Calculated properties

The (10-10) surface of RuCoNi2 in R-3m (4.4 Å film) was studied in DFT-HSE06 (remark: doubtful: it includes the strain energy of another functional's geometry), where its γ$_{surf}$ equals 1.84 J/m2.
Within revTPSS, Cr$_6$IrRh intermetallic in Pm$\bar{3}$, #200 is found to have an electronic density of states near the Fermi level (within about 0.4 eV) of 1.402 states/eV per atom.
Within DFT-r2SCAN, a Ge$_\text{Pb}$ center (site 1 of 2) in lead tin selenide (Pb$_3$SnSe$_4$) in Pmn2$_1$, #31 (1 in 12) is found to have a substitution energy E$_{sub}$ of 1.10 eV.
Within HISS+SOC, lanthanum nickel oxide (La$_2$Ni$_2$O$_5$) in P4$_2$/m, #84 is found to have a calculated direct band gap of 4.518 eV.
Zr$_4$CoPt intermetallic in I422, #97 was studied in PET-OMat-S (machine-learned potential), where its lowest q = 0 optical phonon frequency ν$_{opt}$ (minus sign if imaginary) equals 78.26 cm^-1.
The (111) face of platinum oxide (Pt$_3$O$_4$) in Pm$\bar{3}$n, #223 (8.1 Å film) was studied in HSE03, where its calculated bandgap equals 0.00 eV.
Within r2SCAN+rVV10, thallium rhenium bromide (Tl$_2$ReBr$_6$) in C2/m, #12 (remark: not the ground state) is found to have a formation energy of -0.90 eV per atom.
The (100) face of PdAu$_3$In$_2$ intermetallic in C2/m, #12 (11.9 Å film) was studied in DFT (LDA), where its electronic density of states near the Fermi level (within about 0.2 eV) equals 0.320 states/eV per atom.
Within r2SCAN+D3(BJ)-ATM, smirnite (Bi$_2$TeO$_5$) is found to have a formation energy of -1.30 eV per atom.
Within HSE12+SOC, the (100) face of barium copper silicide (BaCuSi) in P4/nmm, #129 (10.4 Å film) is found to have a calculated bandgap of 0.00 eV.
copper oxide (Cu$_5$O$_8$) in F$\bar{4}$3m, #216 was studied in PBEsol+DMFT, where its largest paramagnetic-state d-shell local moment at long times equals 0.407 Bohr magnetons, its largest instantaneous d-shell magnetic moment equals 1.013 Bohr magnetons and its m*/m$_{band}$ equals 1.655.
Within DFT-r2SCAN, Ti$_2$TaNi$_2$Al$_5$ intermetallic in P4/mbm, #127 is found to have an electronic density of states near the Fermi level (within about 0.4 eV) of 0.589 states/eV per atom.
A Pt$_\text{Fe}$[0] center in Sc$_2$FePt intermetallic in Fm$\bar{3}$m, #225 (32-atom cell, from the pure elements) was studied in DFT-PBEsol (remark: doubtful), where its formation energy E$_f$ equals -2.07 eV.
Within HISS, a Sb$_\text{Ge}$ center in zirconium ruthenium germanide (Zr$_4$Ru$_7$Ge$_6$) in Im$\bar{3}$m, #229 (1 in 12) is found to have an electronic density of states near the Fermi level (within about 0.4 eV) of 0.353 states/eV per atom.
RuSnPb intermetallic in Ima2, #46 was studied in DFT-PBEsol, where its formation energy equals 0.04 eV per atom.
A sheet of FeNb2S6 was studied in DFT-PBEsol, where its electronic density of states near the Fermi level (within about 0.4 eV) equals 0.414 states/eV per atom, its spin polarization near E$_F$ equals -55.13 % and its maximum spin magnetic moment on a single atom equals 2.117 Bohr magnetons.
Within HISS, the (110) face of cesium vanadium chloride (CsVCl$_6$) in F$\bar{4}$3m, #216 (14.2 Å film) is found to have a calculated direct band gap of 2.551 eV.
Within GFN1-xTB (tight binding), C1 Ge2 Si3 in Cmc2$_1$, #36 is found to have a V/N of 18.1 Å3/atom.
A neutral W vacancy in HfNb2WN4 in P-6m2 (32-atom cell) was studied in DFT-r2SCAN, where its electronic density of states near the Fermi level (within about 0.4 eV) equals 0.292 states/eV per atom.
Within DFT-PBEsol, the (110) surface of Sr2AuBi in Fm-3m (8.3 Å film) is found to have a calculated bandgap of 0.00 eV.
Within DFT-PBEsol, an As3 B2 In2 P1(010) slab in Cm, #8 (3.7 Å film) is found to have a calculated bandgap of 1.17 eV.
a C1 Hf2 N2 Nb2(100) slab in Imm2, #44 (11.0 Å film) was studied in DFT-HSE06 (remark: doubtful: it includes the strain energy of another functional's geometry), where its γ$_{surf}$ equals 1.74 J/m2.
The (110) face of niobium chromium ruthenium nitride (Nb$_2$CrRuN$_2$) in P4mm, #99 (4.3 Å film) was studied in DFT-HSE06, where its electronic density of states near the Fermi level (within about 0.2 eV) equals 0.426 states/eV per atom.
Within DFT-r2SCAN, the (110) surface of Ti4RhCo in P4/mmm (8.5 Å film) is found to have a vacuum work function of 4.16 eV.